Relaxed structures from a DFT study of these cases:
- an O vacancy with added 2 H near the interface of amorphous HfO2 on amorphous SiO2
- an O vacancy near the interface of amorphous HfO2 on amorphous SiO2

They can include metastable forms and reference structures, such as a clean host or a free molecule. Learned potentials proposed many of the starting structures, and made any amorphous part.

A periodic cell (H2Hf40O149Si35, charge +2), relaxed in r2SCAN:
226
Lattice="11 0 0 0 11 0 0 0 24.3671" pbc="T T T"
Si 8.065 2.373 0.194
O 7.122 3.707 0.162
Hf 8.016 7.376 0.16
Hf 3.311 10.828 0.161
O 0.732 8.8 0.515
O 1.244 3.282 0.565
Hf 4.299 7.668 0.844
O 7.077 1.246 0.879
O 9.382 2.782 1.082
Hf 10.621 4.642 1.133
O 1.651 0.327 1.216
O 6.219 8.097 1.174
O 9.004 8.716 1.396
Hf 10.846 10.457 1.444
O 8.745 5.846 1.467
Hf 7.285 10.111 1.47
O 4.002 0.93 1.81
O 3.44 9.31 1.828
O 9.016 0.141 2.052
Hf 2.246 2.125 2.085
O 0.687 5.866 2.273
O 3.483 6.733 2.442
O 4.175 3.4 2.505
Hf 5.674 1.976 2.673
O 0.187 1.358 2.918
O 5.855 10.822 2.897
O 7.409 3.008 2.957
O 0.221 9.11 2.992
Hf 9.268 1.892 3.136
O 9.847 4.136 3.214
Hf 7.933 4.97 3.188
Hf 1.659 7.62 3.226
O 7.549 9.15 3.31
O 1.524 3.449 3.422
Hf 9.342 8.286 3.414
Hf 3.758 10.464 3.465
O 6.019 5.513 3.608
Hf 4.05 5.116 3.656
O 2.579 1.01 3.902
Hf 0.416 4.976 4.342
O 8.372 6.661 4.319
O 8.2 0.616 4.402
O 10.945 7.088 4.409
O 2.793 8.768 4.44
O 5.394 1.703 4.604
O 2.229 5.978 4.577
Hf 6.699 10.126 4.85
Hf 1.165 1.968 5.009
O 10.045 2.341 5.176
O 4.709 10.191 5.195
O 3.936 3.89 5.303
O 9.319 9.085 5.317
O 7.675 4.413 5.428
O 4.522 6.3 5.548
O 6.191 8.186 5.45
O 0.326 0.159 5.691
Hf 6.591 6.233 5.681
O 1.328 3.872 5.831
O 10.219 5.281 6.045
Hf 9.244 0.32 6.096
Hf 4.167 8.376 6.108
Hf 9.885 7.297 6.224
Hf 4.513 2.208 6.326
O 2.489 1.627 6.609
Hf 9.1 3.614 6.567
Hf 2.818 5.146 6.575
O 7.346 10.628 6.712
O 8.102 6.774 7.054
O 0.526 8.029 7.13
O 8.438 1.817 7.173
Hf 0.879 10.073 7.23
O 2.828 9.701 7.335
O 4.936 0.563 7.528
O 3.237 7.01 7.461
O 5.989 2.877 7.585
O 9.868 10.3 7.788
O 3.491 3.675 7.928
O 5.134 8.756 7.875
O 0.088 3.02 8.041
O 1.326 5.492 8.026
O 5.89 5.755 8.053
Hf 6.82 0.962 8.228
Hf 1.909 2.227 8.495
O 8.866 4.216 8.512
O 0.975 0.437 8.705
Hf 1.734 7.401 8.78
Hf 7.855 6.027 8.944
Hf 4.063 10.33 8.928
Hf 5.186 3.989 9.224
Hf 10.898 4.615 9.23
O 9.864 6.493 9.225
Hf 4.955 7.356 9.284
O 3.401 1.266 9.526
O 0.494 8.922 9.609
O 6.136 10.44 9.588
O 8.517 1.099 9.658
O 3.245 8.475 9.664
O 6.983 7.599 9.764
Hf 10.178 10.801 9.755
O 3.861 5.765 9.909
O 6.051 2.188 10.05
O 6.933 4.623 10.183
O 1.474 3.512 10.313
Hf 8.072 2.916 10.527
O 1.131 6.245 10.479
O 9.135 9.265 10.668
O 9.937 3.693 10.92
Hf 10.469 7.651 10.872
Hf 7.111 9.33 10.944
O 4.063 3.61 11.002
O 10.957 0.888 11.187
O 5.188 8.311 11.284
O 3.921 10.566 11.293
Hf 4.298 1.647 11.393
Hf 2.664 5.049 11.387
O 8.954 6.638 11.8
Hf 0.366 2.618 11.912
Si 4.222 9.262 12.184
O 7.345 10.836 12.158
O 7.965 2.402 12.393
O 2.548 1.887 12.503
O 0.399 7.745 12.606
O 5.524 1.577 12.934
Si 7.087 1.179 12.997
O 1.058 4.344 13.012
O 3.525 5.888 12.97
O 7.253 8.157 12.997
O 2.986 8.572 12.999
Si 8.383 6.979 13.242
O 5.186 9.694 13.458
O 1.769 10.678 13.77
Si 1.894 1.267 13.865
O 0.448 1.941 13.858
O 7.745 5.696 13.991
Si 0.038 7.476 14.14
Si 6.168 8.629 14.152
Si 4.31 6.029 14.345
O 9.435 7.683 14.269
Si 2.22 9.238 14.253
O 7.59 0.893 14.514
O 9.735 4.048 14.528
Si 0.337 4.478 14.488
O 5.371 7.269 14.498
O 5.052 4.603 14.622
O 0.417 6.059 14.78
O 0.964 8.526 14.963
Si 8.419 4.776 15.146
O 2.869 1.451 15.184
O 6.999 9.368 15.341
O 3.248 9.367 15.579
O 3.368 6.244 15.694
Si 7.582 10.858 15.712
O 1.032 3.812 15.82
O 7.237 3.844 15.806
Si 5.636 3.989 15.99
O 8.935 5.729 16.344
O 4.958 2.555 16.366
O 9.017 10.865 16.46
Si 3.548 1.873 16.554
O 6.56 0.466 16.826
O 0.121 1.472 16.812
Si 2.826 10.13 16.894
H 1.539 10.788 16.922
Si 0.87 2.885 17.126
Si 4.079 6.2 17.141
O 5.071 4.916 17.229
O 4.022 0.278 17.324
O 5.028 7.473 17.383
Si 9.828 0.78 17.52
O 2.443 2.505 17.536
Si 8.747 6.035 17.901
Si 5.684 10.925 18.005
O 7.539 7.103 18.08
O 8.971 2.008 18.177
O 2.961 6.406 18.34
O 2.918 9.195 18.319
O 0.054 3.566 18.365
O 6.037 9.421 18.395
O 10.053 6.77 18.472
Si 6.163 7.793 18.481
O 8.578 4.612 18.669
O 10.344 10.798 18.707
Si 9.533 3.332 18.968
H 3.183 9.751 19.077
Si 2.573 7.672 19.239
O 5.673 0.73 19.369
O 1.062 7.834 19.573
Si 10.529 7.381 19.875
O 5.836 7.287 19.979
Si 9.681 10.347 20.126
O 8.121 10.799 20.088
O 9.735 8.736 20.253
O 3.496 8.208 20.435
Si 6.802 0.605 20.567
O 9.512 3.07 20.574
O 7.105 2.133 20.883
O 10.463 6.265 21.037
Si 4.763 7.457 21.186
O 10.501 0.068 21.301
Si 8.281 2.946 21.636
O 4.098 6.067 21.618
O 6.139 10.803 21.782
O 7.679 4.385 22.038
O 5.408 8.37 22.346
O 0.853 1.933 22.6
Si 10.635 6.607 22.64
O 0.981 7.569 22.572
Si 0.247 0.414 22.697
O 2.534 4.112 22.718
O 1.548 10.338 22.842
O 5.145 4.114 22.916
Si 3.842 5.078 22.91
O 8.581 2.131 23.015
Si 6.12 9.716 22.972
O 9.346 7.421 23.1
Si 6.638 4.621 23.276
Si 1.924 2.804 23.474
Si 1.51 8.769 23.5
O 10.787 5.352 23.656
O 6.671 6.158 23.675
O 7.514 9.393 23.716
O 3.118 8.734 23.779
O 3.092 1.777 23.924
O 10.344 0.131 23.969
O 3.776 6.019 24.203
O 5.254 10.322 24.201

A periodic cell (H2Hf40O149Si35, charge +1, net moment 1 μB), relaxed in r2SCAN:
226
Lattice="11 0 0 0 11 0 0 0 24.3671" pbc="T T T"
Hf 8.078 7.379 0.144
Si 8.038 2.373 0.214
O 7.109 3.716 0.154
Hf 3.351 10.791 0.212
O 1.234 3.274 0.57
O 0.827 8.754 0.575
O 7.052 1.259 0.922
Hf 4.362 7.631 0.898
O 9.368 2.788 1.082
Hf 10.627 4.642 1.129
O 6.284 8.043 1.21
O 1.682 0.286 1.268
O 9.06 8.712 1.407
Hf 10.859 10.433 1.426
O 8.764 5.836 1.453
Hf 7.289 10.098 1.49
O 4.019 0.915 1.854
O 3.483 9.3 1.858
O 9.032 0.146 2.007
Hf 2.263 2.122 2.079
O 0.682 5.876 2.272
O 4.176 3.39 2.511
O 3.477 6.737 2.475
Hf 5.678 1.97 2.696
O 0.187 1.371 2.912
O 5.858 10.812 2.927
O 7.408 3.017 2.964
O 0.225 9.137 3.015
Hf 9.267 1.891 3.119
O 9.841 4.139 3.211
Hf 7.926 4.976 3.176
Hf 1.651 7.632 3.219
O 7.562 9.15 3.31
O 1.528 3.462 3.409
Hf 9.355 8.292 3.423
Hf 3.748 10.469 3.491
O 6.002 5.511 3.596
Hf 4.031 5.104 3.66
O 2.576 1.025 3.916
Hf 0.404 4.987 4.333
O 8.358 6.666 4.304
O 8.196 0.606 4.374
O 10.934 7.099 4.409
O 2.776 8.775 4.451
O 5.39 1.712 4.628
O 2.211 5.988 4.579
Hf 6.69 10.119 4.851
Hf 1.143 1.976 4.995
O 10.022 2.336 5.162
O 4.7 10.198 5.215
O 3.906 3.898 5.307
O 9.299 9.088 5.325
O 7.656 4.424 5.412
O 6.167 8.188 5.432
O 4.506 6.3 5.553
O 0.305 0.166 5.688
Hf 6.572 6.236 5.656
O 1.301 3.881 5.821
O 10.195 5.293 6.03
Hf 9.223 0.339 6.084
Hf 4.143 8.381 6.114
Hf 9.856 7.299 6.232
Hf 4.48 2.22 6.333
O 2.455 1.647 6.604
Hf 9.082 3.621 6.558
Hf 2.783 5.164 6.573
O 7.318 10.649 6.704
O 8.057 6.788 7.042
O 0.494 8.039 7.128
O 8.403 1.831 7.158
Hf 0.846 10.081 7.234
O 2.798 9.73 7.323
O 3.188 7.029 7.447
O 4.907 0.577 7.523
O 5.948 2.9 7.589
O 9.822 10.313 7.772
O 3.449 3.698 7.926
O 5.101 8.765 7.877
O 0.017 3.044 7.996
O 1.279 5.506 8.013
O 5.837 5.771 8.073
Hf 6.788 0.985 8.221
Hf 1.847 2.257 8.477
O 8.809 4.254 8.469
O 0.914 0.468 8.692
Hf 1.694 7.41 8.787
Hf 7.795 6.036 8.936
Hf 4.031 10.353 8.922
Hf 5.128 4.016 9.229
Hf 10.832 4.635 9.201
O 9.805 6.514 9.2
Hf 4.911 7.377 9.301
O 3.343 1.292 9.489
O 3.196 8.504 9.646
O 0.441 8.941 9.584
O 6.102 10.463 9.581
O 8.45 1.12 9.659
Hf 10.117 10.814 9.736
O 6.946 7.612 9.783
O 3.79 5.806 9.914
O 5.977 2.21 10.05
O 6.888 4.633 10.191
O 1.403 3.543 10.261
O 1.065 6.265 10.474
Hf 7.975 2.909 10.584
O 9.074 9.283 10.653
O 9.844 3.71 10.877
Hf 10.4 7.671 10.852
O 3.998 3.654 11.003
Hf 7.061 9.363 10.959
O 10.872 0.903 11.159
O 3.882 10.595 11.248
O 5.13 8.339 11.264
Hf 4.194 1.68 11.374
Hf 2.59 5.078 11.418
O 8.941 6.623 11.838
Hf 0.283 2.644 11.858
Si 4.171 9.302 12.162
O 7.308 10.858 12.197
O 2.405 1.915 12.39
O 7.849 2.41 12.447
O 0.342 7.849 12.553
O 5.41 1.572 12.904
O 1.022 4.374 12.935
O 7.212 8.171 12.945
Si 6.968 1.178 13.05
O 3.431 5.929 13.01
O 2.912 8.659 12.954
Si 8.352 7.02 13.263
O 5.16 9.723 13.415
Si 1.791 1.363 13.812
O 0.325 2.005 13.785
O 1.675 10.772 13.751
O 7.684 5.812 14.103
Si 0.002 7.546 14.088
Si 6.133 8.649 14.113
Si 2.168 9.336 14.223
O 9.636 4.112 14.283
O 9.404 7.759 14.26
Si 0.236 4.522 14.389
Si 4.26 6.069 14.371
O 5.324 7.306 14.445
O 7.35 0.915 14.605
O 4.994 4.637 14.614
O 0.373 6.103 14.657
O 0.928 8.574 14.912
O 2.758 1.762 15.033
Si 8.392 4.757 15.116
O 7.012 9.332 15.283
O 3.184 9.514 15.503
O 7.195 3.831 15.742
O 0.78 3.876 15.774
O 3.421 6.351 15.769
Si 7.452 10.835 15.772
Si 5.59 3.981 15.968
O 4.898 2.562 16.32
O 9.108 5.478 16.377
O 8.928 10.935 16.446
Si 3.425 1.952 16.483
O 0.113 1.488 16.818
O 6.375 0.184 16.936
Si 2.616 10.168 16.855
H 1.176 10.286 16.92
Si 0.815 2.951 17.087
O 3.49 0.481 17.204
O 5.126 4.955 17.212
Si 4.178 6.274 17.2
O 2.405 2.803 17.408
Si 9.824 0.761 17.512
O 5.186 7.516 17.527
Si 8.91 5.842 17.925
O 7.616 6.759 18.064
O 3.053 9.169 18.159
O 8.988 1.947 18.259
H 4.051 9.491 18.341
Si 5.886 10.443 18.262
O 0.068 3.539 18.412
O 3.063 6.46 18.388
O 10.184 6.67 18.461
Si 6.4 7.595 18.61
O 6.809 9.164 18.646
O 10.319 10.733 18.668
O 8.661 4.511 18.802
Si 9.6 3.231 19.061
Si 2.694 7.818 19.179
O 5.86 0.468 19.484
O 1.17 7.905 19.548
Si 10.664 7.356 19.834
O 5.952 7.078 20.079
Si 9.812 10.29 20.149
O 9.803 8.673 20.213
O 3.674 8.276 20.364
O 8.317 10.833 20.404
Si 6.926 0.59 20.696
O 9.617 2.954 20.667
O 7.142 2.164 20.873
O 10.6 6.26 21.025
Si 4.829 7.461 21.191
O 10.813 10.932 21.239
Si 8.335 2.907 21.668
O 4.042 6.17 21.722
O 6.236 10.935 21.986
O 7.804 4.375 22.066
O 5.497 8.425 22.309
O 0.964 1.894 22.604
Si 10.704 6.607 22.625
O 1.05 7.57 22.599
Si 0.4 0.359 22.68
O 2.599 4.108 22.773
O 5.22 4.154 22.811
Si 3.9 5.09 22.942
O 1.717 10.318 22.948
Si 6.172 9.726 23.029
O 8.558 2.072 23.053
O 9.412 7.424 23.082
Si 6.701 4.638 23.241
Si 1.975 2.801 23.51
O 6.744 6.178 23.627
Si 1.608 8.722 23.557
O 10.831 5.357 23.658
O 3.212 8.651 23.826
O 7.566 9.383 23.77
O 10.442 0.063 23.911
O 3.124 1.794 24.051
O 3.902 5.936 24.305
O 5.305 10.255 24.304

A periodic cell (H2Hf40O149Si35, charge +2), relaxed in r2SCAN:
226
Lattice="11 0 0 0 11 0 0 0 24.3671" pbc="T T T"
O 7.045 3.721 0.114
Si 7.988 2.39 0.198
Hf 8.042 7.379 0.164
Hf 3.306 10.812 0.199
O 1.22 3.291 0.578
O 0.777 8.782 0.556
O 7.012 1.275 0.93
Hf 4.329 7.665 0.886
O 9.32 2.811 1.068
Hf 10.614 4.643 1.149
O 6.252 8.052 1.234
O 1.643 0.316 1.255
O 9.027 8.735 1.421
Hf 10.827 10.446 1.407
O 8.738 5.84 1.466
Hf 7.265 10.106 1.494
O 3.992 0.927 1.847
O 3.411 9.306 1.87
O 9.007 0.169 2.009
Hf 2.242 2.137 2.075
O 0.671 5.893 2.29
O 4.173 3.409 2.515
O 3.467 6.744 2.465
Hf 5.664 1.984 2.677
O 0.173 1.407 2.925
O 5.829 10.823 2.925
O 7.387 3.04 2.963
O 0.218 9.159 3.009
Hf 9.251 1.912 3.112
O 9.833 4.151 3.226
Hf 7.92 4.993 3.18
Hf 1.651 7.66 3.211
O 7.555 9.19 3.335
O 1.526 3.482 3.419
Hf 9.347 8.325 3.43
Hf 3.728 10.481 3.488
O 6.004 5.545 3.606
Hf 4.037 5.127 3.651
O 2.563 1.04 3.917
Hf 0.41 5.008 4.337
O 8.357 6.695 4.31
O 8.193 0.639 4.39
O 10.939 7.125 4.416
O 2.776 8.78 4.469
O 5.412 1.718 4.628
O 2.22 6.004 4.587
Hf 6.669 10.174 4.854
Hf 1.142 2 4.996
O 10.025 2.36 5.175
O 4.676 10.232 5.227
O 3.933 3.924 5.317
O 9.323 9.124 5.34
O 7.652 4.452 5.428
O 6.166 8.234 5.444
O 4.515 6.334 5.555
Hf 6.584 6.281 5.646
O 0.318 0.197 5.734
O 1.321 3.898 5.835
O 10.21 5.315 6.046
Hf 9.233 0.358 6.089
Hf 4.149 8.409 6.113
Hf 9.882 7.333 6.226
Hf 4.511 2.24 6.321
Hf 9.081 3.647 6.548
O 2.485 1.661 6.603
Hf 2.806 5.197 6.561
O 7.326 10.674 6.713
O 8.082 6.822 7.042
O 0.505 8.075 7.148
O 8.422 1.856 7.172
Hf 0.839 10.118 7.292
O 2.79 9.74 7.381
O 4.926 0.606 7.542
O 3.223 7.054 7.464
O 5.974 2.923 7.599
O 9.823 10.364 7.818
O 3.473 3.735 7.937
O 5.122 8.804 7.886
O 0.061 3.073 8.029
O 1.31 5.554 8.03
O 5.865 5.809 8.08
Hf 6.815 0.997 8.223
Hf 1.893 2.288 8.447
O 8.85 4.286 8.477
O 0.923 0.521 8.756
Hf 1.736 7.463 8.787
Hf 7.839 6.075 8.923
Hf 4.052 10.373 8.934
Hf 5.168 4.051 9.211
Hf 10.866 4.689 9.188
O 9.833 6.551 9.258
Hf 4.97 7.418 9.304
O 3.364 1.313 9.505
O 0.489 8.993 9.597
O 6.136 10.489 9.604
O 8.482 1.165 9.671
O 3.248 8.515 9.688
O 7 7.645 9.796
Hf 10.141 10.871 9.778
O 3.858 5.829 9.923
O 6.009 2.238 10.07
O 6.924 4.666 10.183
O 1.447 3.581 10.282
O 1.126 6.313 10.507
Hf 8.018 2.958 10.569
O 9.127 9.312 10.676
O 9.9 3.754 10.883
Hf 10.481 7.722 10.899
O 4.032 3.669 11.004
Hf 7.113 9.393 10.973
O 10.808 0.944 11.294
Hf 4.281 1.704 11.343
O 5.196 8.364 11.294
O 3.916 10.621 11.28
Hf 2.682 5.133 11.391
Hf 0.349 2.715 11.794
O 9.077 6.674 11.944
Si 4.244 9.335 12.189
O 7.38 10.916 12.182
O 2.428 1.915 12.394
O 7.885 2.478 12.44
O 0.424 7.997 12.603
O 5.454 1.596 12.92
Si 7.021 1.23 13.032
O 3.494 5.95 12.998
O 7.321 8.238 12.99
O 3.022 8.687 13.044
O 1.036 4.243 13.06
Si 8.475 7.11 13.349
O 5.259 9.779 13.416
Si 2.003 1.377 13.851
O 0.393 1.846 13.871
O 1.935 10.809 14.001
Si 0.118 7.648 14.136
Si 6.208 8.693 14.128
H 10.753 1.216 14.226
O 7.787 5.915 14.19
O 9.667 4.114 14.335
O 9.521 7.88 14.34
Si 4.324 6.104 14.362
O 5.388 7.348 14.434
Si 2.383 9.324 14.385
Si 0.251 4.577 14.467
O 7.47 0.968 14.578
O 5.065 4.681 14.627
O 0.434 6.156 14.626
O 2.864 2.029 15.014
O 1.101 8.594 15.015
Si 8.447 4.81 15.176
O 7.056 9.404 15.318
O 3.497 9.44 15.586
O 3.434 6.39 15.717
Si 7.629 10.886 15.733
O 0.766 3.892 15.84
O 7.239 3.915 15.809
Si 5.629 4.045 16.006
O 9.149 10.966 16.308
O 4.992 2.596 16.363
O 9.219 5.495 16.419
Si 3.487 2.062 16.502
O 0.284 1.459 16.864
O 6.68 0.3 16.998
Si 3.461 10 17.072
O 3.469 0.576 17.159
Si 0.888 2.975 17.157
O 5.069 4.991 17.226
Si 4.111 6.305 17.191
O 2.488 2.909 17.443
Si 9.964 0.726 17.505
O 5.14 7.538 17.515
H 4.869 9.746 17.682
Si 8.904 5.815 17.961
O 7.521 6.611 18.014
O 2.552 9.177 18.061
O 9.09 1.905 18.213
Si 6.167 10.442 18.217
O 2.978 6.517 18.332
O 0.122 3.514 18.482
O 10.102 6.706 18.54
O 6.906 9.074 18.544
Si 6.373 7.529 18.58
O 10.333 10.655 18.656
O 8.684 4.452 18.791
Si 9.632 3.188 19.073
Si 2.592 7.905 19.108
O 5.807 0.305 19.488
O 1.15 7.783 19.732
Si 10.621 7.335 19.928
O 5.931 7.098 20.067
O 3.686 8.358 20.216
Si 9.795 10.279 20.152
O 9.785 8.675 20.296
O 8.272 10.812 20.32
Si 6.894 0.558 20.695
O 9.584 2.9 20.671
O 7.1 2.136 20.804
O 10.487 6.222 21.094
Si 4.755 7.522 21.122
O 10.745 10.997 21.234
Si 8.276 2.886 21.641
O 3.949 6.247 21.675
O 7.75 4.357 22.02
O 6.236 10.959 22.017
O 5.433 8.464 22.262
O 0.933 1.926 22.606
O 1.023 7.55 22.619
Si 0.357 0.396 22.674
O 5.171 4.224 22.744
Si 10.667 6.604 22.672
O 2.559 4.149 22.769
Si 3.849 5.156 22.894
O 1.661 10.335 22.926
O 8.479 2.058 23.033
Si 6.127 9.722 23.032
O 9.409 7.455 23.15
Si 6.659 4.657 23.199
Si 1.953 2.832 23.503
Si 1.563 8.739 23.54
O 6.741 6.193 23.598
O 10.797 5.349 23.692
O 3.166 8.69 23.822
O 7.518 9.373 23.776
O 10.4 0.102 23.908
O 3.101 1.815 24.036
O 3.88 5.991 24.265
O 5.258 10.243 24.31

A periodic cell (H2Hf40O149Si35, charge +1, net moment 1 μB), relaxed in r2SCAN:
226
Lattice="11 0 0 0 11 0 0 0 24.3671" pbc="T T T"
O 7.082 3.698 0.124
Si 8.016 2.36 0.193
Hf 8.05 7.362 0.153
Hf 3.329 10.792 0.196
O 1.222 3.269 0.569
O 0.804 8.758 0.564
O 7.035 1.25 0.919
Hf 4.337 7.635 0.886
O 9.344 2.779 1.065
Hf 10.61 4.628 1.134
O 6.259 8.029 1.207
O 1.665 0.289 1.254
O 9.039 8.706 1.408
Hf 10.845 10.432 1.421
O 8.741 5.826 1.465
Hf 7.277 10.091 1.486
O 4.005 0.911 1.843
O 3.454 9.296 1.853
O 9.015 0.14 2.008
Hf 2.25 2.117 2.074
O 0.671 5.868 2.272
O 4.169 3.389 2.509
O 3.468 6.729 2.465
Hf 5.668 1.966 2.686
O 0.174 1.368 2.904
O 5.845 10.806 2.922
O 7.396 3.015 2.961
O 0.217 9.134 3.008
Hf 9.255 1.887 3.113
O 9.834 4.127 3.21
Hf 7.92 4.972 3.193
Hf 1.645 7.631 3.214
O 7.549 9.145 3.312
O 1.52 3.454 3.411
Hf 9.345 8.29 3.419
Hf 3.74 10.463 3.483
O 6 5.51 3.611
Hf 4.03 5.104 3.659
O 2.565 1.017 3.91
Hf 0.402 4.982 4.329
O 8.36 6.666 4.314
O 8.189 0.606 4.375
O 10.932 7.097 4.403
O 2.773 8.767 4.449
O 5.383 1.706 4.62
O 2.209 5.983 4.576
Hf 6.683 10.119 4.852
Hf 1.142 1.973 4.997
O 10.022 2.333 5.164
O 4.692 10.195 5.211
O 3.905 3.896 5.306
O 9.301 9.093 5.321
O 7.662 4.423 5.426
O 6.166 8.186 5.443
O 4.501 6.3 5.554
O 0.307 0.163 5.691
Hf 6.568 6.234 5.676
O 1.301 3.878 5.822
O 10.2 5.293 6.03
Hf 9.223 0.334 6.081
Hf 4.141 8.38 6.114
Hf 9.862 7.301 6.222
Hf 4.483 2.219 6.328
O 2.459 1.646 6.604
Hf 9.094 3.619 6.565
Hf 2.783 5.164 6.572
O 7.319 10.648 6.703
O 8.072 6.792 7.047
O 0.496 8.038 7.128
O 8.407 1.83 7.158
Hf 0.846 10.08 7.24
O 2.798 9.724 7.334
O 3.193 7.028 7.45
O 4.913 0.577 7.524
O 5.953 2.901 7.581
O 9.826 10.319 7.777
O 3.455 3.7 7.925
O 5.106 8.768 7.877
O 0.029 3.048 8.008
O 1.286 5.51 8.02
O 5.854 5.777 8.056
Hf 6.794 0.988 8.222
Hf 1.859 2.257 8.48
O 8.82 4.246 8.485
O 0.923 0.47 8.695
Hf 1.705 7.415 8.788
Hf 7.812 6.043 8.935
Hf 4.039 10.353 8.924
Hf 5.142 4.017 9.222
Hf 10.849 4.637 9.217
O 9.816 6.508 9.231
Hf 4.927 7.379 9.301
O 3.356 1.296 9.493
O 0.455 8.946 9.583
O 6.117 10.462 9.583
O 8.469 1.13 9.655
O 3.212 8.499 9.656
Hf 10.127 10.824 9.742
O 6.963 7.615 9.783
O 3.814 5.802 9.911
O 5.998 2.216 10.04
O 6.895 4.645 10.187
O 1.424 3.546 10.272
O 1.09 6.274 10.484
Hf 8.004 2.929 10.562
O 9.091 9.286 10.654
O 9.873 3.716 10.894
Hf 10.426 7.682 10.87
O 4.02 3.654 11.002
Hf 7.078 9.366 10.961
O 10.892 0.911 11.165
O 3.896 10.594 11.24
O 5.154 8.335 11.268
Hf 4.215 1.681 11.375
Hf 2.614 5.079 11.416
Hf 0.311 2.643 11.879
O 8.971 6.651 11.874
Si 4.191 9.304 12.158
O 7.347 10.875 12.178
O 2.442 1.924 12.412
O 7.877 2.435 12.427
O 0.367 7.88 12.569
O 5.445 1.58 12.896
O 1.059 4.382 12.947
Si 7.007 1.196 13.029
O 3.473 5.938 13.004
O 7.242 8.195 12.984
O 2.952 8.66 12.975
Si 8.394 7.055 13.3
O 5.196 9.748 13.391
Si 1.834 1.363 13.838
O 0.367 2.01 13.807
O 1.723 10.774 13.754
O 7.721 5.843 14.133
Si 0.052 7.576 14.109
Si 6.148 8.687 14.126
O 9.674 4.121 14.293
O 9.45 7.794 14.294
Si 2.24 9.356 14.26
Si 0.277 4.535 14.402
Si 4.288 6.089 14.365
O 5.325 7.349 14.487
O 7.413 0.935 14.577
O 5.04 4.673 14.63
O 0.403 6.119 14.659
O 1.004 8.576 14.939
O 2.804 1.751 15.062
Si 8.432 4.769 15.122
O 6.986 9.383 15.322
O 3.291 9.547 15.501
O 7.232 3.849 15.755
O 0.826 3.897 15.792
O 3.407 6.332 15.762
Si 7.528 10.88 15.764
Si 5.631 3.995 15.973
O 4.926 2.596 16.339
O 9.145 5.487 16.385
O 9.032 10.918 16.375
Si 3.471 1.933 16.516
O 0.149 1.502 16.811
H 1.316 10.507 16.785
Si 2.715 10.153 16.902
O 6.556 0.32 16.98
Si 0.85 2.954 17.097
O 3.624 0.475 17.245
O 5.164 4.989 17.226
Si 4.099 6.192 17.203
H 4.827 8.421 17.283
O 2.439 2.79 17.429
O 5.209 7.52 17.446
Si 9.874 0.742 17.487
Si 8.914 5.815 17.933
O 7.572 6.692 18.047
O 2.901 9.014 18.022
Si 5.852 10.469 18.143
O 9.017 1.922 18.224
O 0.084 3.534 18.419
O 3.117 6.442 18.446
O 10.146 6.675 18.489
O 6.812 9.171 18.559
Si 6.47 7.619 18.654
O 10.338 10.714 18.655
O 8.66 4.476 18.786
Si 9.609 3.199 19.048
Si 2.669 7.875 19.14
O 5.771 0.368 19.47
O 1.173 7.801 19.629
Si 10.651 7.334 19.87
O 5.909 7.097 20.054
Si 9.793 10.283 20.128
O 9.8 8.667 20.222
O 3.655 8.321 20.339
O 8.277 10.796 20.331
Si 6.879 0.54 20.639
O 9.591 2.915 20.651
O 7.112 2.115 20.81
O 10.53 6.234 21.053
Si 4.77 7.491 21.176
O 10.754 10.95 21.239
Si 8.29 2.863 21.63
O 4.009 6.18 21.695
O 7.755 4.333 22.019
O 6.237 10.917 21.972
O 5.479 8.415 22.3
O 0.937 1.896 22.601
Si 10.672 6.597 22.643
O 1.025 7.55 22.606
Si 0.365 0.363 22.673
O 2.569 4.114 22.764
O 5.186 4.16 22.787
Si 3.87 5.1 22.918
O 1.678 10.314 22.929
O 8.512 2.044 23.026
Si 6.155 9.717 23.021
O 9.397 7.431 23.108
Si 6.676 4.62 23.21
Si 1.955 2.801 23.5
Si 1.579 8.721 23.543
O 6.747 6.159 23.599
O 10.798 5.344 23.67
O 3.185 8.659 23.812
O 7.542 9.37 23.773
O 10.416 0.071 23.913
O 3.108 1.792 24.031
O 3.881 5.949 24.279
O 5.28 10.248 24.291
